Simulation summary

Formula; Space group; Method; Remark; Result
AlBiFeLaO6; R3, #146; HSE06; not the ground state; "hole mass (harmonic mean over directions) 1.757 m_e; largest spin moment on one atom 4.162 μB"
AlBGaP3; P3m1, #156; LDA; -; hole mass (harmonic mean over directions) 0.268 m_e
Pb3Se2Te3Zn2; R3m, #160; r²SCAN; -; hole mass (harmonic mean over directions) 0.334 m_e
GePd2SiTi2; R3m, #160; TASK; -; hole mass (harmonic mean over directions) 0.721 m_e
AlLiO6Sn2; R3, #146; N12; doubtful; hole mass (harmonic mean over directions) 2.167 m_e
RbLiMoO4; I-4; GGA-PBEsol; doubtful; hole mass (harmonic mean over directions) 4.827 m_e
AsBe4Na4P3; I4mm, #107; r2SCAN+D3(BJ)-ATM; -; "hole mass (harmonic mean over directions) 0.366 m_e; highest zone-centre vibration of the computed cell 595.3 cm⁻¹; energy of mixing from NaBeP and NaBeAs in the P4/nmm structure 1.800 meV/atom"
Ba3SiO5; P-43m; GGA-PBEsol; doubtful; hole mass (harmonic mean over directions) 0.972 m_e
I2LiRb; Immm, #71; GGA-PBEsol; -; "hole mass (harmonic mean over directions) 0.868 m_e; highest zone-centre vibration of the computed cell 330.1 cm⁻¹"
HgPb4STe4; R3m, #160; r²SCAN; -; hole mass (harmonic mean over directions) 0.243 m_e
Cs2RbPF6; Fm-3m; SCAN; -; hole mass (harmonic mean over directions) 1.780 m_e
CaLaSbTe; R3m, #160; GGA-PBEsol; doubtful: the gap is so narrow that the bands may be inverted; hole mass (harmonic mean over directions) 0.457 m_e
AsBe4Li4P3; Imm2, #44; r²SCAN; -; hole mass (harmonic mean over directions) 0.414 m_e
Y2Cl3I3; P-6; GGA-PBEsol; -; hole mass (harmonic mean over directions) 0.574 m_e
O5SrWZn; C2/c, #15; GGA-PBEsol; doubtful: two programs disagree under PBEsol; hole mass (harmonic mean over directions) 1.048 m_e
RbBrF2; R-3m; vdW-DF3-opt1; -; "hole mass (harmonic mean over directions) 2.485 m_e; elastic constant C11 23.91 GPa; elastic constant C12 15.62 GPa; elastic constant C13 16.65 GPa; elastic constant C33 23.49 GPa"
Cl2GaO2Tl; C2/c, #15; LDA; doubtful; hole mass (harmonic mean over directions) 1.823 m_e
AsBrCl2; P1, #1; r2SCAN+D3(BJ); -; hole mass (harmonic mean over directions) 0.819 m_e
Cd5HgSe3Te3; P3m1, #156; r²SCAN; -; hole mass (harmonic mean over directions) 0.168 m_e
CaAcGaO4; I4mm; AM05; -; hole mass (harmonic mean over directions) 2.855 m_e
Ba2SrGa2AsP3; Cm; r²SCAN; doubtful: the gap is so narrow that the bands may be inverted; hole mass (harmonic mean over directions) 0.289 m_e
AsF3O4Sn3; R3, #146; vdW-DF2; -; hole mass (harmonic mean over directions) 2.392 m_e
ScAsSSe3; P1; optB88-vdW; -; hole mass (harmonic mean over directions) 0.463 m_e
Al2HfO6Zn; R3, #146; r²SCAN; -; hole mass (harmonic mean over directions) 1.869 m_e
YGaF6; Fm-3m; GGA-PBEsol; doubtful; hole mass (harmonic mean over directions) 3.795 m_e
La4S2SeTe3; Pm, #6; rVV10; doubtful; hole mass (harmonic mean over directions) 1.738 m_e
Sc5InAlN7; R3m; GGA-PBEsol; -; "hole mass (harmonic mean over directions) 0.587 m_e; shear modulus (Hill average) 139.8 GPa; Young's modulus (Hill average) 344.2 GPa; elastic constant C11 419.5 GPa; elastic constant C12 122.2 GPa"
BiMgPSi; I2_12_12_1, #24; r²SCAN; -; hole mass (harmonic mean over directions) 0.197 m_e
BAl4As5; I-4; GGA-PBEsol; -; "hole mass (harmonic mean over directions) 0.230 m_e; shear modulus (Hill average) 47.60 GPa; Young's modulus (Hill average) 119.5 GPa; elastic constant C11 134.0 GPa; elastic constant C12 49.13 GPa"
B3GaP4; Cm, #8; r²SCAN; -; "hole mass (harmonic mean over directions) 0.322 m_e; shear modulus (Hill average) 119.0 GPa; Young's modulus (Hill average) 277.0 GPa; highest zone-centre vibration of the computed cell 748.5 cm⁻¹; energy of mixing from BP and GaP in the P63mc structure 217.4 meV/atom; Poisson's ratio (Hill average) 0.164"
CaCsCuSe2; Cmme, #67; r²SCAN; doubtful; hole mass (harmonic mean over directions) 1.995 m_e
Al2In2Sb5Tl; Imm2, #44; r²SCAN; doubtful: the gap is so narrow that the bands may be inverted; hole mass (harmonic mean over directions) 0.261 m_e